When YInAl2O6 (R3) is calculated with GGA-PBEsol, the hole effective mass (harmonic mean over directions) is 1.561 m_0. When SnHfGeSiO$_{8}$ (Pm, #6) is calculated with GGA-PBEsol, the hole effective mass (harmonic mean over directions) is 1.714 m_0, the modulus of rigidity (Hill average) is 118.1 GPa, the E$_{VRH}$ is 302.7 GPa, the Γ-point frequency of the computational cell's topmost phonon branch is 840.7 1/cm, the Poisson's ratio (Voigt–Reuss–Hill average) is 0.282 and the polycrystalline longitudinal elastic wave velocity v$_{l}$ is 7.462 km s⁻¹. We ran r2SCAN+D4 on In$_{4}$Ga$_{2}$Se$_{5}$S (Cm, #8) and found that its hole effective mass (harmonic mean over directions) is 0.239 m_0. We ran GGA-PBEsol on SnSiO$_{4}$ (C2, #5) (remark: doubtful) and found that its hole effective mass (harmonic mean over directions) is 6.590 m_0. When InGa$_{2}$P$_{2}$As (Imm2, #44) is calculated with PBEsol+D3(BJ), the hole effective mass (harmonic mean over directions) is 0.135 m_0. When a two-dimensional crystal of Sb$_{2}$SeTe$_{2}$ (R3m, #160) (1L nanosheet) is calculated with rev-vdW-DF2, the hole effective mass (harmonic mean over directions) is 0.325 m_0. When a two-dimensional crystal of Sb$_{4}$Se$_{3}$Te$_{3}$ (C2/m, #12) (2L) is calculated with PBE+D3 (remark: doubtful: the gap is so narrow that the bands may be inverted), the hole effective mass (harmonic mean over directions) is 0.232 m_0. We ran r²SCAN on Zn4Sn2SiGeN8 (P1) and found that its hole effective mass (harmonic mean over directions) is 0.522 m_0 and its E$_{mix}$ (ref. Zn$_{2}$SnSiN$_{4}$ and Zn$_{2}$SnGeN$_{4}$, both Pc) is 2.447 meV/atom.